DFT results

Formula  Case  Functional  Remark  Solution energy (taking up fluorite CeO2 and giving off monoclinic HfO2) [eV per Ce]
a free-standing (101) film of 6 cation layers cut from tetragonal (P42/nmc) Hf0.5Zr0.5O2  indexed on a 3.6 × 3.6 × 5.2 Å cell, Hf and Zr in alternate planes, bare, doped with 1 Ce for Hf per 45 Å² cell, dopants in the outermost cation layer  one-shot HSE06 on r²SCAN+rVV10 orbitals and geometries  not checked against measurements  -0.796